Compound  Space group  Functional  Heat of formation [eV atom⁻¹]
CaTiPb<sub>2</sub>O<sub>6</sub>  P4mm, tetragonal  MACE-MPA-0 (machine-learned potential)  -2.1
Al<sub>4</sub>Zr<sub>3</sub>C<sub>6</sub>  R-3m, rhombohedral  DFT-r2SCAN  -0.7
BaRhSbO6  P-31c  DFT-r2SCAN  -1.7
ZrTiN<sub>2</sub>  C2, monoclinic  RPA@r2SCAN  -1.8